At the r²SCAN level, interstitial Cu in amorphous Cu50Zr50 (relaxed from the largest voids, mean over sites) (remark: a learned potential made the glass) shows a Bader charge of Cu at the saddle point of the lowest-barrier hop of -1.29 e, a Bader volume of Cu at the saddle point of the lowest-barrier hop of 18.7 Å3, a magnetic moment of Cu at the easiest hop's saddle of 0.0 Bohr magnetons and a d_min(Cu–X), X = any atom, at the lowest-energy-barrier saddle point of 2.35 Å.
At the r2SCAN on r2SCAN+rVV10 geometries level, a surface Cu atom (bonded to 9 Cu, and to Cl of the adsorbate; level with the adsorbate-free surface's top heavy atom; one of 4 alike) beside reacted Si(nPr)Cl3 (split into C3H7Cl2Si (on Cu) and Cl (on Cu)) on pristine Cu(111) (coverage 1.14 per nm²) (remark: other products may be lower) shows a Bader charge on Cu in the ground state of 0.13 e, a QTAIM charge of Cu in the presence of the core hole, including the hole's charge of 0.63 e and a range (max − min) of Cu 2p3/2 shifts over like atoms in the initial-state approximation of 0.07 eV.
According to r²SCAN, interstitial Cu in amorphous Sc2O3 (charge +1, mean over cells' lowest sites) (remark: a learned potential made the glass) has a q_Bader(Cu) of 0.60 e and a total spin magnetic moment of 0 Bohr magnetons.
According to r2SCAN (VASP), interstitial Cu at the intrinsic stacking fault on (111) in indium(III) phosphide (InP) [F-43m, cubic] (charge +1) has a Bader charge of Cu at the lowest-energy site in the fault of 0.2 e, a minimum Cu–P separation for the most stable site within the fault of 2.370 Å, a copper Bader net charge away from the fault (bulk-like site) of 0.3 e and a smallest copper–phosphorus separation well away from the fault of 2.388 Å.
At the r²SCAN level, Cu diffusing interstitially in hafnium diboride (HfB2) [P6/mmm, hexagonal] shows a Q_B(Cu, TS) from Bader charge analysis of -0.40 e, a magnetic moment of Cu at the transition state of 0.0 Bohr magnetons, a relaxation volume at the saddle point of 18.3 Å3, a shortest Cu-B interatomic distance at the saddle point of 2.03 Å and a shortest Cu-Hf interatomic distance at the saddle point of 2.08 Å.
According to r²SCAN, Cu migration by the interstitial mechanism in TiAlN2 [I41/amd] (an ordered alloy) has a copper Bader net charge in the minimum-energy state of 0.09 e, a local magnetic moment on Cu in the most stable configuration of 0.0 Bohr magnetons, a relaxation volume Ω_rel of the lowest-energy state of 18.5 Å3, a closest Cu-N contact in the lowest-energy structure of 1.85 Å, a closest Cu-Al contact in the lowest-energy structure of 2.12 Å and a closest Cu-Ti contact in the lowest-energy structure of 2.24 Å.
According to r²SCAN, Cu(Ti) in RuTi [Pm-3m, cubic] has a Cu Bader charge of -0.13 e, a Cu site moment, m(Cu) of 0.0 Bohr magnetons, a trace of the relaxation volume tensor of -3.3 Å3, a shortest Cu-Ru interatomic distance of 2.70 Å and a shortest Cu-Ti interatomic distance of 2.96 Å.
At the r²SCAN level, an extra Cu atom in amorphous TaN (relaxed from the largest voids, mean over sites) (remark: a learned potential made the glass) shows a Bader charge of Cu at the saddle point of the lowest-barrier hop of 0.18 e, a Bader volume of Cu at the saddle point of the lowest-barrier hop of 12.3 Å3, a magnetic moment of Cu at the easiest hop's saddle of 0.0 Bohr magnetons and a d_min(Cu–X), X = any atom, at the lowest-energy-barrier saddle point of 2.01 Å.
According to r²SCAN, Cu on Al's site at the antiphase boundary on (112) in ruthenium monoaluminide (RuAl) [Pm-3m, cubic] (with a shift of 1/2[11-1], after sliding sideways from the ideal structure) has a copper Bader net charge at the nearest site to the fault plane of -0.36 e, a nearest-neighbor distance of Cu on the site nearest the fault plane of 2.464 Å, a copper Bader net charge away from the fault (bulk-like site) of 0.07 e, a nearest-neighbor distance of Cu far from the fault of 2.562 Å and a relaxation volume at a bulk-like site far from the fault plane of -1.3 Å3.
According to r²SCAN, interstitial Cu at the extrinsic stacking fault on (0001) in gallium(III) nitride (GaN) [P6_3mc, hexagonal] (charge +1) has a Bader partial charge of copper at the most energetically favourable position within or adjacent to the fault of 0.45 e, a shortest Cu–host atom distance at the most energetically favorable site in or beside the fault of 2.015 Å, a copper Bader net charge away from the fault (bulk-like site) of 0.46 e and a nearest-neighbor distance of Cu far from the fault of 1.989 Å.
According to r²SCAN, Cu on Cd's site at the intrinsic stacking fault on (111) in cadmium(II) telluride (CdTe) [F-43m, cubic] (charge -1) has a copper Bader net charge at the nearest site to the fault plane of 0.25 e, a nearest-neighbor distance of Cu on the site nearest the fault plane of 2.614 Å, a copper Bader net charge away from the fault (bulk-like site) of 0.25 e and a nearest-neighbor distance of Cu far from the fault of 2.61 Å.
At the r2SCAN+rVV10 level, isolated Cu atom on a suspended pristine 1H-MoS2 monolayer (where it lands) shows a q_Bader(Cu) of 0.48 e, a local magnetic moment on the Cu atom from Hirshfeld partitioning of 0.21 Bohr magnetons, a total spin magnetic moment of 1 Bohr magnetons, a nearest-neighbour Cu–S distance of 2.22 Å and a nearest-neighbour Cu–Mo distance of 2.75 Å.
At the r²SCAN level, Cl on O's site next to a vacancy of O in Cu2O [Pn-3m] (charge -1) shows a Bader atomic charge at a single Cu site (distance to defect centre: 1.1 Å) of 0.18 e, a Bader atomic charge at a single Cu site (distance to defect centre: 2.9 Å) of 0.25 e, a Cu Bader charge (mean of 4 atoms, 3.0 Å from defect centre) of 0.57 e, a mean Bader charge on the 2 Cu atoms in the lower-valued of 2 groups at 3.2 Å from the defect centre of 0.22 e, a 2-atom average QTAIM charge for the higher-valued of 2 kinds of Cu site 3.2 Å from the defect centre of 0.60 e and a Cu Bader charge (mean of 2 atoms, 3.3 Å from defect centre) of 0.28 e.
At the r²SCAN level, interstitial Cu in amorphous TeO2 (charge -1, mean over cells' lowest sites) (remark: a learned potential made the glass) shows a q_Bader(Cu) of 0.61 e and a total spin magnetic moment of 0 Bohr magnetons.
At the r²SCAN level, interstitial Cu in amorphous Ta2O5 (charge +2, mean over cells) (remark: a learned potential made the glass) shows a Bader charge of copper (Cu) at the beginning of the diffusion hop of 1.23 e, a N↑ − N↓ in the initial state of migration of 1 Bohr magnetons, a minimum Cu–neighbour separation at the beginning of the migration path of 1.88 Å and a host strain energy at the start of the migration path of 1.96 eV.
At the r²SCAN level, interstitial Cu in amorphous ZnSnO3 (charge +1, mean over cells) (remark: a learned potential made the glass) shows a Bader charge of copper (Cu) at the beginning of the diffusion hop of 0.73 e, a N↑ − N↓ in the initial state of migration of 0 Bohr magnetons, a minimum Cu–neighbour separation at the beginning of the migration path of 1.83 Å and a host strain energy at the start of the migration path of 1.62 eV.
According to r²SCAN, interstitial Cu in amorphous CaMgSi2O6 (charge 0, mean over cells) (remark: a learned potential made the glass) has a Bader charge of copper (Cu) at the beginning of the diffusion hop of 0.07 e, a N↑ − N↓ in the initial state of migration of 1 Bohr magnetons, a minimum Cu–neighbour separation at the beginning of the migration path of 1.96 Å and a host strain energy at the start of the migration path of 0.99 eV.
At the r²SCAN level, Cu migration by the interstitial mechanism in TiN [Fm-3m] shows a Q_B(Cu, TS) from Bader charge analysis of 0.36 e, a magnetic moment of Cu at the transition state of 0.0 Bohr magnetons, a relaxation volume at the saddle point of 18.6 Å3, a shortest Cu-N interatomic distance at the saddle point of 1.77 Å and a shortest Cu-Ti interatomic distance at the saddle point of 2.08 Å.
According to r²SCAN, densified a-SiO2 with one extra Cu atom (charge +1, mean over cells) (remark: the glass is a bond-switching model) has a Bader charge of Cu at the highest-energy point of the migration path of 0.76 e, a total magnetic moment at the transition state of migration of 0 Bohr magnetons, a minimum Cu–neighbour separation at the saddle point of the migration path of 1.97 Å and a transition-state strain energy of the glass matrix for migration of 0.63 eV.
According to r2SCAN (VASP), Cu on Al's site at the coherent twin boundary on (111) in Al [Fm-3m] has a copper Bader net charge at the nearest site to the fault plane of -0.8 e, a d_min(Cu–Al) at the site closest to the fault plane of 2.781 Å, an off-site shift Δr(Cu) at the site closest to the fault of 0.00 Å, a copper Bader net charge away from the fault (bulk-like site) of -0.8 e, a smallest copper–aluminum separation well away from the fault of 2.774 Å and a distance of the Cu atom from its ideal site in the bulk-like region far from the fault of 0.00 Å.
According to r²SCAN, interstitial Cu in amorphous TiO2 (charge +1, mean over cells) (remark: a learned potential made the glass) has a Bader charge of Cu at the highest-energy point of the migration path of 0.82 e, a total magnetic moment at the transition state of migration of 0 Bohr magnetons, a minimum Cu–neighbour separation at the saddle point of the migration path of 1.83 Å and a transition-state strain energy of the glass matrix for migration of 1.13 eV.
At the r²SCAN level, an extra copper atom in CH2-bridged organosilicate glass (SiCOH) with a CH2 bridge fraction of 0.25 (charge 0, mean over cells' lowest sites) (remark: the glass is a bond-switching model) shows a q_Bader(Cu) of 0.64 e and a total spin magnetic moment of 1 Bohr magnetons.
At the r²SCAN level, copper in place of an tungsten atom in amorphous W50Si20N30 (mean over sites) (remark: a learned potential made the glass) shows a q_Bader(Cu) of 0.24 e, a Bader volume of Cu of 11.8 Å3, a magnetic moment of the copper atom, m(Cu) of 0.0 Bohr magnetons and a separation of the copper atom from its closest neighbor of 1.97 Å.
At the r2SCAN (VASP) level, interstitial Cu at the double Shockley stacking fault (6,2) on (0001) in carborundum (SiC) [P6_3mc, hexagonal] (4H polytype, Zhdanov numbers counted towards the Si face, charge +1) shows a Bader partial charge of copper at the most energetically favourable position within or adjacent to the fault of 0.3 e, a d_min(Cu–C) at the lowest-energy site in or beside the fault of 1.962 Å, a copper Bader net charge away from the fault (bulk-like site) of 0.3 e and a smallest copper–carbon separation well away from the fault of 1.963 Å.